Q: What does DFT (LDA) give for polar orthorhombic (Pca21) Hf0.5Zr0.5O2 with Ba on 3.12% of the cation sites and compensating vacancies on 1.56% of the O sites (lattice-matched to the polar phase's (111) plane under +3% biaxial strain, own minimum-energy orientation, cation disorder from a single Zr16Hf15BaO63 SQS) (remark: not checked against measurements)?
A: The shortest edge of the pseudocubic cell is 5.066 Å, the middle edge of the pseudocubic cell is 5.087 Å and the longest edge of the pseudocubic cell is 5.278 Å.

Task: estimate the r2SCAN+rVV10 result for polar orthorhombic (Pca21) Hf0.5Zr0.5O2 with Ga on 12.5% of the cation sites and compensating vacancies on 3.12% of the O sites (lattice-matched to the polar phase's (111) plane under 0% biaxial strain, own minimum-energy orientation, cation disorder from a single Hf14Zr14Ga4O62 SQS) (remark: not checked against measurements).
Answer: shortest edge of the pseudocubic cell 5.013 Å, middle edge of the pseudocubic cell 5.073 Å and longest edge of the pseudocubic cell 5.248 Å

Task: estimate the r2SCAN+rVV10 result for antipolar orthorhombic (Pbca) HfO2 co-doped with 9.38 cat.% Ga and 9.38 cat.% P (cell and ions relaxed to zero stress, single Hf26Ga3P3O64 SQS cell) (remark: not checked against measurements).
Answer: shortest edge of the pseudocubic cell 4.955 Å, middle edge of the pseudocubic cell 5.092 Å and longest edge of the pseudocubic cell 5.194 Å

Task: estimate the DFT-r2SCAN result for polar orthorhombic (Pca21) Hf0.5Zr0.5O2 with Sr on 3.12% of the cation sites and compensating vacancies on 1.56% of the O sites (lattice-matched to the polar phase's (001) plane under +3% biaxial strain, own minimum-energy orientation, cation disorder from a single Zr16Hf15SrO63 SQS) (remark: not checked against measurements).
Answer: shortest edge of the pseudocubic cell 4.986 Å, middle edge of the pseudocubic cell 5.209 Å and longest edge of the pseudocubic cell 5.436 Å

Task: estimate the r2SCAN+rVV10 result for N-doped m-Hf0.5Zr0.5O2 (P21/c), 3.12% of anion sites substituted, with 1.56% compensating O vacancies (lattice-matched to the polar phase's (111) plane under -2% biaxial strain, own minimum-energy orientation, cation disorder from a single Hf16Zr16O61N2 SQS) (remark: not checked against measurements; the monoclinic phase is strongly distorted).
Answer: shortest edge of the pseudocubic cell 5.053 Å, middle edge of the pseudocubic cell 5.157 Å and longest edge of the pseudocubic cell 5.344 Å

Q: What does r2SCAN+rVV10 give for polar orthorhombic (Pca21) Hf0.5Zr0.5O2 with Er on 6.25% of the cation sites and compensating vacancies on 1.56% of the O sites (lattice-matched to the polar phase's (111) plane under -2% biaxial strain, own minimum-energy orientation, cation disorder from a single Hf15Zr15Er2O63 SQS) (remark: not checked against measurements)?
A: The shortest edge of the pseudocubic cell is 5.032 Å, the middle edge of the pseudocubic cell is 5.060 Å and the longest edge of the pseudocubic cell is 5.210 Å.

Q: What does r2SCAN+rVV10 give for antipolar orthorhombic (Pbca) Hf0.5Zr0.5O2 co-doped with 6.25 cat.% Al and 6.25 cat.% Ta (lattice-matched to the polar phase's (001) plane under 0% biaxial strain, own minimum-energy orientation, cation disorder from a single Hf14Zr14Al2Ta2O64 SQS) (remark: not checked against measurements)?
A: The shortest edge of the pseudocubic cell is 4.973 Å, the middle edge of the pseudocubic cell is 4.998 Å and the longest edge of the pseudocubic cell is 5.252 Å.

Task: estimate the DFT-PBEsol result for Ba/Ta co-substituted Hf0.5Zr0.5O2 (monoclinic, P21/c) with cation fractions of 3.12% and 6.25%, respectively (cell and ions relaxed to zero stress, single Zr15Hf14Ta2BaO64 SQS cell) (remark: not checked against measurements).
Answer: shortest edge of the pseudocubic cell 5.126 Å, middle edge of the pseudocubic cell 5.211 Å and longest edge of the pseudocubic cell 5.282 Å

Task: estimate the DFT-PBEsol result for monoclinic Hf0.25Zr0.75O2, space group P21/c, with Si substituted on 6.25% of the cation sublattice (cell and ions relaxed to zero stress, single Zr23Hf7Si2O64 SQS cell) (remark: not checked against measurements).
Answer: shortest edge of the pseudocubic cell 5.134 Å, middle edge of the pseudocubic cell 5.150 Å and longest edge of the pseudocubic cell 5.340 Å

Q: What does DFT-r2SCAN give for antipolar orthorhombic (Pbca) ZrO2 with N on 1.56% of the anion sites and H on 1.56% of the anion sites (no applied stress or strain, modeled with a Zr32O62NH cell) (remark: not checked against measurements)?
A: The shortest edge of the pseudocubic cell is 5.046 Å, the middle edge of the pseudocubic cell is 5.106 Å and the longest edge of the pseudocubic cell is 5.267 Å.

Q: What does DFT-PBEsol give for Be-doped antipolar orthorhombic Pbca Hf0.5Zr0.5O2 with 3.12% Be on the cation sites and 1.56% charge-compensating O vacancies on the O sites (lattice-matched to the polar phase's (001) plane under +2% biaxial strain, own minimum-energy orientation, cation disorder from a single Zr16Hf15BeO63 SQS) (remark: not checked against measurements)?
A: The shortest edge of the pseudocubic cell is 4.929 Å, the middle edge of the pseudocubic cell is 5.133 Å and the longest edge of the pseudocubic cell is 5.342 Å.

Task: estimate the DFT-r2SCAN result for Mg-doped antipolar orthorhombic Pbca Hf0.25Zr0.75O2 with 3.12% Mg on the cation sites and 1.56% charge-compensating O vacancies on the O sites (cell and ions relaxed to zero stress, single Zr24Hf7MgO63 SQS cell) (remark: not checked against measurements).
Answer: shortest edge of the pseudocubic cell 5.035 Å, middle edge of the pseudocubic cell 5.101 Å and longest edge of the pseudocubic cell 5.252 Å

Q: What does DFT-PBEsol give for antipolar orthorhombic (Pbca) HfO2 with Pr on 6.25% of the cation sites and compensating vacancies on 1.56% of the O sites (stress-free, one quasi-random Hf30Pr2O63 cell) (remark: not checked against measurements)?
A: The shortest edge of the pseudocubic cell is 5.036 Å, the middle edge of the pseudocubic cell is 5.085 Å and the longest edge of the pseudocubic cell is 5.242 Å.

Q: What does DFT-r2SCAN give for Ti-doped antipolar orthorhombic Pbca Hf0.5Zr0.5O2 with 12.5% of the cation sites occupied by Ti (lattice-matched to the polar phase's (001) plane under +2% biaxial strain, own minimum-energy orientation, cation disorder from a single Hf14Zr14Ti4O64 SQS) (remark: not checked against measurements)?
A: The shortest edge of the pseudocubic cell is 4.901 Å, the middle edge of the pseudocubic cell is 5.109 Å and the longest edge of the pseudocubic cell is 5.371 Å.

Q: What does DFT-r2SCAN give for monoclinic (P21/c) HfO2 with Mg on 3.12% of the cation sites, compensating vacancies on 1.56% of the O sites and uncompensated vacancies on 3.12% of the O sites (stress-free, one quasi-random Hf31MgO61 cell) (remark: not checked against measurements)?
A: The shortest edge of the pseudocubic cell is 5.111 Å, the middle edge of the pseudocubic cell is 5.171 Å and the longest edge of the pseudocubic cell is 5.274 Å.

Task: estimate the r2SCAN+rVV10 result for antipolar orthorhombic (Pbca) ZrO2 co-doped with 9.38 cat.% Ga and 9.38 cat.% V (cell and ions relaxed to zero stress, single Zr26Ga3V3O64 SQS cell) (remark: not checked against measurements).
Answer: shortest edge of the pseudocubic cell 4.992 Å, middle edge of the pseudocubic cell 5.064 Å and longest edge of the pseudocubic cell 5.219 Å